DFT results

[HSE06 on r2SCAN geometries] underdense amorphous InGaZnO₄ of density 5.53 g/cm³, Ga atom (bonded to 4 O; 3.17 Å from the defect) at interstitial H (charge -1; as H on metal; nearest metals In at 1.9 Å, In at 2.3 Å, Ga at 3.2 Å, In at 3.2 Å and In at 3.3 Å) (remark: such values missed their lab check; a learned potential made the glass; usually not the lowest form at this charge; the sign means little, as η is near 1): ⁷¹Ga QCC (C_Q) = -21.3 MHz